Q: What does PBEsol ΔSCF on r2SCAN+rVV10 geometries give for a surface Ga atom (bonded to 3 N, and to Cl of the adsorbate; 1.9 Å below the adsorbate-free surface's top heavy atom) beside reacted SiMe3Cl (split into C3H10OSi (with OH from the slab, with no bond to the surface) and Cl (on Ga)) on (3OH + H<sub>2</sub>O)/GaN(0001) with one adsorbate on each top-layer Ga (adsorbate coverage of 0.95 per nm²) (remark: its lab check passed, but had no case like this; the slab has an unscreened polarization field; the surface is metastable, as it has a lower form; the slab's own field lowers the top's lines by roughly 0.2 eV against the substrate's; other products may be lower)?
A: The Ga 2p3/2 BE shift from the substrate signal is 0.10 eV.